Computed values

RuAl (Pm-3m, no. 221), free-standing [110] nanowire (d = 0.98 nm), modeled as a periodic Al₁₂Ru₁₂ cell of 24 atoms / DFT-r2SCAN (remark: magnetic here, unlike the bulk, perhaps spuriously) / mean change in bond length on relaxing from the ideal cut: -1.8 % / largest distance between nuclei across the wire: 8.6 Å
Cu (Fm-3m, no. 225), free-standing [111] nanowire (d = 0.85 nm), 31-atom repeat unit / DFT-r2SCAN / mean change in bond length on relaxing from the ideal cut: -1.6 % / largest distance between nuclei across the wire: 7.4 Å